Relaxed structures from a DFT study of Cd on Zn's site at the threading mixed (a+c) dislocation in ZnO (P63mc)

They can include metastable forms and reference structures, such as a clean host or a free molecule. Learned potentials proposed many of the starting structures, and made any amorphous part.

The defect in the dipole's cell (CdO336Zn335), relaxed in r2SCAN:
672
Lattice="19.4025 -19.5811 2.2742 19.1206 19.5811 -3.3933 0 0 10.4225" pbc="T T T"
O 21.894 9.297 -1.957
O 17.093 12.11 -2.006
O 23.551 12.125 -1.989
O 20.342 12.105 -1.926
O 15.591 15.001 -1.95
Zn 28.359 7.492 -1.761
O 18.888 14.916 -1.82
O 22.13 14.927 -1.817
Zn 13.812 10.291 -1.655
Zn 26.728 10.25 -1.614
O 17.651 17.719 -1.605
O 20.869 17.713 -1.605
Zn 15.41 7.355 -1.51
Zn 15.456 13.077 -1.457
Zn 25.157 7.482 -1.422
Zn 17.019 10.213 -1.421
Zn 23.515 10.258 -1.386
Zn 25.181 13.058 -1.404
Zn 26.885 4.74 -1.349
Zn 18.693 7.418 -1.306
Zn 21.952 7.453 -1.275
Zn 20.278 10.227 -1.325
Zn 18.712 13.016 -1.297
Zn 21.959 13.039 -1.281
Zn 17.249 15.82 -1.176
Zn 20.516 4.663 -1.097
Zn 23.738 4.677 -1.135
Zn 20.514 15.823 -1.125
Zn 35.813 0.889 -0.971
Zn 28.866 2.094 -1.025
Zn 32.754 1.064 -0.939
Zn 25.753 1.914 -0.892
Zn 19.27 18.616 -0.89
Zn 19.359 1.901 -0.816
Zn 22.559 1.898 -0.823
O 32.969 4.771 -0.757
Zn 30.632 -0.453 -0.67
Zn 21.328 -0.893 -0.48
Zn 24.524 -0.89 -0.502
Zn 27.687 -0.837 -0.493
O 8.458 1.942 -0.517
O 11.656 1.886 -0.532
Zn 34.624 3.773 -0.458
O 7.227 4.709 -0.288
Zn 26.58 -3.668 -0.152
Zn 13.011 0.555 -0.217
O 31.691 -4.393 -0.114
O 10.556 4.627 -0.125
O 9.032 7.483 -0.082
Zn 29.873 -3.522 0.047
Zn 3.664 0.912 0.028
Zn 6.856 0.929 0.01
Zn 10.032 0.874 -0.002
O 29.838 4.764 0.002
Zn 17.03 -3.749 0.148
Cd 31.532 3.365 0.084
O 10.695 10.327 0.063
Zn 28.384 -6.418 0.163
Zn 5.594 3.734 0.243
O 12.307 7.392 0.172
O 28.279 7.522 0.201
Zn 8.839 3.714 0.306
O 13.866 10.313 0.341
O 13.958 4.408 0.355
Zn 7.366 6.544 0.435
O 26.662 10.291 0.354
Zn 31.614 -6.319 0.478
Zn 12.128 3.571 0.516
O 15.47 7.365 0.49
O 25.12 7.483 0.545
O 15.502 13.116 0.532
O 12.339 -4.736 0.631
O 26.842 4.701 0.614
Zn 10.596 6.47 0.605
Zn 29.962 6.585 0.608
O 17.053 10.233 0.567
O 23.482 10.283 0.587
O 25.121 13.113 0.569
Zn 15.578 -6.586 0.678
O 33.818 -1.723 0.693
O 18.718 7.406 0.681
O 21.95 7.444 0.702
O 20.279 10.243 0.654
O 18.719 13.054 0.686
O 21.93 13.081 0.696
O 10.736 -7.495 0.793
O 17.249 4.551 0.781
O 23.74 4.642 0.839
Zn 12.23 9.284 0.8
Zn 28.336 9.372 0.809
O 17.264 15.883 0.813
Zn 33.325 -3.647 0.892
O 20.531 4.62 0.888
Zn 13.824 6.327 0.941
O 20.491 15.88 0.859
Zn 14.043 -3.944 1.039
O 35.781 0.982 1.013
O 32.609 1.321 1.019
O 28.968 1.961 0.951
Zn 13.794 12.203 0.969
O 25.794 1.847 1.091
Zn 26.783 6.596 1.082
Zn 15.396 9.268 1.077
Zn 25.124 9.35 1.131
O 19.235 18.682 1.09
O 7.586 -7.47 1.185
Zn 12.418 -6.601 1.213
O 9.293 -4.691 1.208
O 16.17 1.719 1.187
O 19.379 1.828 1.17
O 22.588 1.842 1.161
Zn 28.5 3.853 1.165
Zn 17.065 12.104 1.212
Zn 23.564 12.129 1.25
O 30.61 -0.529 1.28
Zn 17.074 6.472 1.259
Zn 23.584 6.536 1.329
Zn 18.654 9.297 1.255
Zn 21.909 9.323 1.277
Zn 20.334 12.102 1.305
Zn 15.562 14.951 1.255
Zn 10.814 -9.349 1.391
Zn 35.493 -0.936 1.418
Zn 15.582 3.624 1.36
Zn 20.346 6.522 1.38
Zn 18.873 14.885 1.404
Zn 22.119 14.905 1.416
O 6.196 -4.638 1.47
O 11.332 -1.953 1.514
O 21.348 -0.966 1.504
O 24.554 -0.959 1.478
O 27.718 -0.917 1.477
Zn 25.365 3.737 1.491
O 34.504 3.865 1.503
O 14.93 -1.372 1.558
O 18.127 -1.024 1.563
Zn 32.492 -0.663 1.642
Zn 18.898 3.723 1.56
Zn 22.159 3.732 1.588
Zn 17.639 17.661 1.624
Zn 20.849 17.675 1.624
Zn 9.248 -6.578 1.7
O 8.166 -1.826 1.655
O 12.969 0.584 1.738
Zn 10.943 -3.841 1.759
O 23.358 -3.753 1.791
O 26.626 -3.743 1.838
O 4.961 -1.836 1.75
Zn 27.455 1.018 1.815
Zn 34.265 1.954 1.83
O 20.136 -3.764 1.866
Zn 17.825 0.902 1.931
Zn 20.998 0.942 1.905
Zn 24.213 0.951 1.873
Zn 30.666 1.477 1.909
O 20.154 -14.89 2.031
O 23.366 -14.88 1.956
O 21.905 -6.548 2.037
O 25.15 -6.533 2.014
O 3.679 0.957 2.01
O 6.881 0.981 1.99
O 10.05 0.951 1.97
O 21.902 -12.114 2.111
O 25.151 -12.092 2.083
O 23.571 -9.323 2.102
O 26.836 -9.292 2.147
O 16.966 -3.886 2.109
Zn 7.82 -3.716 2.087
O 29.959 -3.631 2.053
Zn 14.853 0.632 2.109
O 17.014 -14.834 2.222
O 20.339 -9.344 2.208
O 18.69 -6.598 2.226
O 28.424 -6.464 2.151
Zn 4.625 -3.724 2.23
Zn 22.965 -1.853 2.22
Zn 26.165 -1.839 2.225
Zn 29.389 -1.714 2.218
O 5.613 3.781 2.228
Zn 19.875 -18.703 2.347
O 18.69 -12.095 2.278
Zn 19.769 -1.863 2.278
Zn 13.055 -1.464 2.339
Zn 9.828 -0.976 2.343
O 31.321 3.581 2.281
O 8.88 3.781 2.296
Zn 16.588 -1.976 2.376
Zn 6.585 -0.923 2.428
O 7.388 6.582 2.418
Zn 21.78 -15.878 2.545
O 17.105 -9.34 2.478
O 31.676 -6.317 2.482
Zn 21.769 -4.647 2.532
Zn 24.99 -4.627 2.507
Zn 3.36 -0.939 2.477
O 12.21 3.674 2.52
Zn 32.934 4.611 2.477
O 15.465 -12.092 2.608
O 15.485 -6.551 2.643
Zn 28.285 -4.539 2.632
O 10.638 6.506 2.593
O 29.843 6.506 2.58
Zn 18.604 -15.901 2.666
Zn 23.538 -13.053 2.677
Zn 25.203 -10.23 2.736
Zn 23.539 -7.441 2.681
Zn 26.782 -7.398 2.722
Zn 18.631 -4.7 2.708
Zn 11.733 1.739 2.687
Zn 2.083 1.854 2.735
Zn 5.286 1.883 2.704
Zn 8.494 1.874 2.714
Zn 20.322 -13.074 2.77
Zn 21.981 -10.265 2.772
Zn 28.44 -10.222 2.84
Zn 20.349 -7.474 2.795
O 12.272 9.286 2.796
O 28.255 9.312 2.776
O 13.911 -9.311 2.892
Zn 30.029 -7.349 2.925
O 13.844 -3.671 2.89
O 33.4 -3.568 2.898
Zn 7.24 4.678 2.937
O 13.878 6.325 2.944
Zn 17.139 -13.039 3.006
Zn 18.775 -10.259 2.958
O 13.85 12.197 2.971
O 12.302 -12.055 3.082
Zn 17.159 -7.479 3.084
Zn 31.583 -4.397 3.068
O 28.333 3.67 3.137
Zn 10.536 4.582 3.086
O 26.69 6.51 3.052
Zn 9.006 7.475 3.137
O 15.437 9.249 3.073
O 25.077 9.311 3.1
O 12.327 -6.51 3.181
Zn 15.502 -4.664 3.193
Zn 30.039 4.666 3.24
O 17.108 6.432 3.249
O 18.671 9.278 3.239
O 17.095 12.108 3.203
O 23.551 12.124 3.222
Zn 15.579 -10.265 3.298
O 23.535 6.477 3.304
O 21.894 9.297 3.253
Zn 10.651 10.329 3.277
O 20.343 12.104 3.285
O 15.595 14.994 3.258
Zn 13.957 -13.047 3.442
O 10.727 -9.283 3.358
O 35.457 -0.866 3.396
O 15.646 3.546 3.367
O 20.339 6.476 3.361
Zn 12.241 7.378 3.38
Zn 28.359 7.473 3.429
O 18.889 14.915 3.392
O 22.131 14.926 3.394
Zn 13.999 -7.474 3.546
O 25.281 3.643 3.463
Zn 13.842 4.403 3.535
O 32.415 -0.604 3.598
O 18.905 3.655 3.551
O 22.121 3.658 3.57
Zn 26.731 10.244 3.595
Zn 13.813 10.289 3.556
O 17.651 17.719 3.61
O 20.87 17.712 3.607
Zn 12.402 -10.227 3.749
O 9.16 -6.503 3.668
O 10.802 -3.703 3.724
Zn 15.41 7.354 3.702
O 27.368 0.9 3.805
O 34.228 2.067 3.799
Zn 25.157 7.48 3.79
Zn 17.019 10.211 3.789
Zn 23.516 10.257 3.825
Zn 15.458 13.072 3.752
Zn 25.183 13.055 3.806
Zn 12.506 -4.679 3.88
Zn 33.821 -1.862 3.913
O 17.784 0.83 3.908
O 20.952 0.863 3.885
O 24.145 0.861 3.855
O 30.61 1.335 3.858
Zn 26.882 4.736 3.851
Zn 18.692 7.417 3.905
Zn 21.951 7.453 3.936
Zn 20.278 10.227 3.886
Zn 18.712 13.015 3.914
Zn 21.959 13.038 3.93
Zn 10.836 -7.455 4.04
Zn 17.21 4.603 3.99
Zn 17.247 15.819 4.033
O 7.731 -3.635 4.059
O 14.774 0.578 4.069
Zn 20.514 4.663 4.114
Zn 23.735 4.678 4.076
Zn 20.514 15.822 4.086
O 4.57 -3.66 4.207
O 22.921 -1.924 4.199
O 26.129 -1.919 4.204
O 29.321 -1.872 4.208
Zn 35.76 0.896 4.244
Zn 28.875 2.104 4.234
O 19.871 -18.645 4.328
O 19.719 -1.936 4.256
O 12.967 -1.325 4.303
O 9.736 -0.882 4.33
Zn 32.553 1.279 4.31
Zn 25.751 1.913 4.319
Zn 19.272 18.616 4.32
Zn 7.632 -7.46 4.43
O 16.59 -2.103 4.352
O 6.513 -0.847 4.409
Zn 16.154 1.853 4.397
Zn 19.358 1.9 4.395
Zn 22.559 1.898 4.388
O 21.776 -15.832 4.525
Zn 9.328 -4.721 4.455
O 21.712 -4.692 4.507
O 24.964 -4.668 4.491
O 3.309 -0.875 4.457
O 32.882 4.773 4.478
O 18.564 -15.837 4.642
O 28.294 -4.592 4.632
Zn 30.649 -0.529 4.551
O 20.301 -13.039 4.745
O 23.538 -13.019 4.656
O 21.957 -10.249 4.747
O 25.207 -10.214 4.717
O 23.517 -7.451 4.658
O 26.795 -7.408 4.71
O 18.537 -4.759 4.676
Zn 6.195 -4.659 4.71
Zn 21.328 -0.894 4.731
Zn 24.525 -0.892 4.71
Zn 27.694 -0.841 4.71
O 2.033 1.909 4.712
O 5.242 1.939 4.683
O 8.457 1.942 4.694
O 11.656 1.886 4.679
Zn 34.568 3.781 4.717
O 28.47 -10.208 4.829
O 20.291 -7.487 4.764
Zn 11.252 -2.076 4.755
Zn 14.897 -1.298 4.791
Zn 18.11 -0.915 4.785
O 18.725 -10.251 4.926
O 30.083 -7.355 4.926
Zn 8.129 -1.878 4.886
O 7.225 4.709 4.923
O 17.093 -13.005 4.973
Zn 23.335 -3.688 5.019
Zn 4.935 -1.872 4.981
Zn 13.011 0.555 4.995
Zn 18.299 -17.737 5.096
O 17.071 -7.514 5.051
O 15.348 -4.777 5.147
O 31.689 -4.402 5.098
Zn 20.138 -3.684 5.098
Zn 26.58 -3.669 5.058
O 10.555 4.627 5.086
O 9.031 7.482 5.13
Zn 23.397 -14.912 5.19
Zn 25.133 -6.485 5.245
Zn 3.657 0.914 5.239
Zn 6.853 0.929 5.221
Zn 10.031 0.875 5.209
O 29.837 4.78 5.215
Zn 20.196 -14.93 5.271
Zn 21.935 -12.12 5.349
Zn 25.156 -12.096 5.314
O 15.502 -10.278 5.265
Zn 23.578 -9.299 5.336
Zn 21.912 -6.496 5.272
Zn 29.865 -3.546 5.269
O 10.694 10.325 5.274
O 13.87 -13.061 5.409
Zn 20.376 -9.323 5.449
Zn 26.816 -9.274 5.373
Zn 28.381 -6.429 5.376
Zn 17.029 -3.751 5.359
O 12.306 7.39 5.383
O 28.244 7.54 5.395
Zn 17.052 -14.894 5.475
Zn 18.751 -12.117 5.521
O 13.893 -7.523 5.511
Zn 18.73 -6.544 5.469
Zn 5.59 3.734 5.454
Zn 8.837 3.714 5.517
Zn 31.555 4.039 5.603
O 13.957 4.407 5.567
Zn 7.365 6.543 5.646
O 13.865 10.31 5.552
O 26.654 10.299 5.564
O 12.31 -10.272 5.716
Zn 17.174 -9.355 5.719
Zn 31.614 -6.327 5.689
Zn 12.128 3.57 5.728
O 15.47 7.364 5.701
O 15.504 13.105 5.742
Zn 15.553 -12.149 5.838
O 12.337 -4.741 5.842
O 26.842 4.71 5.818
Zn 10.595 6.469 5.817
Zn 29.924 6.642 5.798
O 25.112 7.486 5.758
O 17.053 10.229 5.778
O 23.478 10.284 5.798
O 25.118 13.116 5.78
Zn 15.577 -6.591 5.889
O 33.829 -1.741 5.914
O 18.717 7.405 5.892
O 21.946 7.444 5.913
O 20.277 10.242 5.866
O 18.718 13.053 5.897
O 21.929 13.081 5.907
O 10.736 -7.501 6.005
O 17.249 4.551 5.992
Zn 12.229 9.282 6.012
Zn 28.327 9.384 6.02
O 17.263 15.879 6.024
Zn 13.998 -9.368 6.135
Zn 33.327 -3.66 6.096
O 20.532 4.62 6.099
O 23.741 4.642 6.051
O 20.491 15.879 6.069
Zn 14.041 -3.951 6.249
O 35.788 0.982 6.226
O 28.981 1.977 6.206
Zn 13.824 6.327 6.152
Zn 13.793 12.2 6.181
Zn 12.401 -12.123 6.324
O 32.607 1.321 6.286
O 25.797 1.849 6.303
Zn 26.772 6.6 6.3
Zn 15.396 9.266 6.288
Zn 25.12 9.353 6.342
O 19.232 18.68 6.301
O 7.587 -7.475 6.395
Zn 12.417 -6.605 6.424
O 9.294 -4.694 6.419
O 16.17 1.72 6.399
O 19.38 1.828 6.382
O 22.589 1.842 6.372
Zn 28.483 3.852 6.377
Zn 17.068 12.098 6.424
O 30.602 -0.512 6.502
Zn 17.074 6.472 6.47
Zn 23.578 6.536 6.54
Zn 18.655 9.295 6.466
Zn 21.907 9.323 6.488
Zn 20.334 12.101 6.516
Zn 23.563 12.13 6.461
Zn 15.569 14.935 6.469
Zn 10.813 -9.356 6.603
Zn 35.495 -0.933 6.633
Zn 15.582 3.624 6.572
Zn 20.344 6.521 6.592
Zn 18.874 14.884 6.614
Zn 22.119 14.905 6.627
O 6.197 -4.64 6.681
O 11.333 -1.954 6.725
O 21.348 -0.965 6.714
O 24.554 -0.958 6.69
O 27.717 -0.927 6.68
Zn 25.366 3.739 6.7
O 34.529 3.885 6.683
O 14.931 -1.369 6.77
O 18.127 -1.023 6.774
Zn 32.489 -0.657 6.804
Zn 18.898 3.723 6.772
Zn 22.159 3.732 6.8
Zn 17.637 17.656 6.832
Zn 20.849 17.673 6.835
Zn 9.248 -6.581 6.91
O 8.167 -1.827 6.867
O 12.969 0.584 6.95
Zn 10.943 -3.843 6.97
O 23.357 -3.753 7.003
O 26.624 -3.745 7.05
O 4.962 -1.837 6.962
Zn 27.461 1.005 7.007
Zn 34.273 1.977 7.01
O 18.237 -17.674 7.071
O 20.137 -3.762 7.077
Zn 17.825 0.903 7.142
Zn 20.999 0.943 7.116
Zn 24.216 0.951 7.083
Zn 30.745 1.583 7.063
O 20.14 -14.892 7.243
O 23.36 -14.881 7.168
O 21.905 -6.548 7.248
O 25.15 -6.534 7.225
O 3.682 0.956 7.22
O 6.882 0.98 7.201
O 10.05 0.95 7.181
O 21.901 -12.115 7.322
O 25.15 -12.093 7.295
O 23.57 -9.324 7.313
O 16.967 -3.884 7.32
Zn 7.821 -3.717 7.298
O 29.957 -3.631 7.274
Zn 14.853 0.633 7.32
O 16.982 -14.831 7.44
O 20.34 -9.344 7.419
O 26.835 -9.293 7.358
O 18.691 -6.595 7.437
O 28.424 -6.465 7.364
Zn 4.626 -3.725 7.441
Zn 22.966 -1.853 7.431
Zn 26.165 -1.84 7.436
Zn 29.398 -1.706 7.429
O 5.615 3.781 7.438
O 18.69 -12.096 7.489
Zn 19.769 -1.862 7.49
Zn 13.056 -1.466 7.55
O 31.355 3.706 7.453
O 8.88 3.781 7.507
Zn 19.855 -18.697 7.556
Zn 16.588 -1.975 7.586
Zn 9.829 -0.977 7.554
Zn 6.586 -0.923 7.638
O 7.388 6.583 7.629
O 17.11 -9.335 7.687
O 31.675 -6.323 7.693
Zn 21.769 -4.647 7.743
Zn 24.988 -4.628 7.718
Zn 3.362 -0.94 7.688
O 12.21 3.675 7.731
Zn 33.066 4.668 7.741
Zn 21.77 -15.877 7.754
O 15.481 -12.077 7.807
Zn 28.282 -4.54 7.843
O 10.638 6.507 7.805
O 29.841 6.557 7.765
Zn 18.58 -15.899 7.871
Zn 23.537 -13.055 7.888
Zn 25.203 -10.231 7.947
Zn 23.538 -7.442 7.892
Zn 26.781 -7.4 7.934
O 15.486 -6.548 7.854
Zn 18.631 -4.698 7.919
Zn 11.733 1.739 7.898
Zn 2.086 1.855 7.944
Zn 5.287 1.884 7.915
Zn 8.494 1.874 7.926
Zn 20.322 -13.076 7.981
Zn 21.981 -10.266 7.983
Zn 20.349 -7.474 8.006
O 12.272 9.288 8.008
O 28.253 9.322 7.987
Zn 28.439 -10.224 8.052
O 13.912 -9.309 8.102
Zn 30.028 -7.352 8.137
O 13.843 -3.67 8.099
O 33.407 -3.597 8.103
Zn 7.241 4.678 8.148
Zn 17.144 -13.039 8.221
Zn 18.777 -10.259 8.167
O 13.878 6.326 8.156
O 13.849 12.201 8.183
O 12.293 -12.042 8.289
Zn 17.161 -7.475 8.295
Zn 31.582 -4.403 8.279
O 28.346 3.692 8.343
Zn 10.536 4.583 8.297
O 26.699 6.516 8.27
Zn 9.007 7.476 8.348
O 15.437 9.25 8.285
O 25.077 9.313 8.312
O 12.327 -6.509 8.392
Zn 15.502 -4.661 8.404
Zn 15.586 -10.251 8.51
Zn 30.008 4.752 8.469
O 17.108 6.433 8.46
O 23.537 6.477 8.515
O 18.67 9.279 8.451
Zn 10.651 10.333 8.488
Zn 13.978 -12.989 8.627
O 10.723 -9.28 8.57
O 35.445 -0.87 8.614
O 15.646 3.546 8.579
O 20.339 6.477 8.573
Zn 12.241 7.379 8.592
O 25.289 3.647 8.674
Zn 13.842 4.403 8.747
Zn 14 -7.471 8.756
O 32.379 -0.689 8.78
O 18.905 3.656 8.762
O 22.124 3.659 8.781
O 9.158 -6.501 8.878
O 10.803 -3.703 8.935
Zn 12.401 -10.215 8.964
O 27.368 0.897 9.002
O 34.292 2.072 8.991
Zn 12.507 -4.678 9.092
Zn 33.824 -1.91 9.111
O 17.785 0.83 9.12
O 20.953 0.864 9.096
O 24.148 0.863 9.065
O 30.72 1.468 9.085
Zn 17.211 4.604 9.201
Zn 10.835 -7.451 9.251
O 7.73 -3.634 9.27
O 14.774 0.579 9.281
O 4.569 -3.659 9.418
O 22.921 -1.923 9.41
O 26.129 -1.917 9.416
O 29.332 -1.83 9.419
O 19.876 -18.647 9.537
O 19.72 -1.936 9.468
O 12.968 -1.326 9.514
O 9.737 -0.882 9.541
Zn 7.629 -7.455 9.641
O 16.59 -2.101 9.563
O 6.513 -0.847 9.62
Zn 16.154 1.853 9.608
O 21.782 -15.832 9.734
Zn 9.328 -4.719 9.667
O 21.713 -4.691 9.718
O 24.965 -4.666 9.702
O 3.308 -0.876 9.669
O 18.577 -15.836 9.847
O 28.301 -4.577 9.843
O 23.54 -13.018 9.867
O 25.209 -10.211 9.928
O 23.518 -7.449 9.869
O 26.799 -7.403 9.922
O 18.538 -4.757 9.887
Zn 6.194 -4.657 9.921
O 2.043 1.91 9.922
O 5.246 1.94 9.894
O 20.303 -13.037 9.956
O 21.958 -10.247 9.958
O 28.471 -10.206 10.041
O 20.292 -7.486 9.975
Zn 11.253 -2.076 9.966
Zn 14.897 -1.297 10.002
Zn 18.11 -0.914 9.997
O 18.727 -10.247 10.136
O 30.084 -7.35 10.138
Zn 8.13 -1.878 10.097
O 17.093 -12.996 10.187
Zn 23.336 -3.687 10.23
Zn 4.935 -1.873 10.192
Zn 18.306 -17.735 10.3
O 17.072 -7.51 10.262
Zn 20.138 -3.683 10.31
Zn 23.4 -14.911 10.401
O 15.348 -4.773 10.358
Zn 20.205 -14.928 10.482
Zn 25.157 -12.094 10.525
O 15.506 -10.268 10.475
Zn 23.579 -9.298 10.548
Zn 21.913 -6.495 10.483
Zn 25.134 -6.484 10.456
O 13.877 -13.025 10.589
Zn 21.936 -12.119 10.56
Zn 26.818 -9.27 10.584
Zn 17.076 -14.888 10.68
Zn 18.755 -12.112 10.734
Zn 20.378 -9.321 10.66
O 13.894 -7.517 10.72
Zn 18.732 -6.542 10.681
O 12.313 -10.26 10.928
Zn 17.179 -9.349 10.933
Zn 15.561 -12.133 11.065
Zn 14.002 -9.359 11.349
Zn 12.417 -12.109 11.542
O 18.268 -17.672 12.276
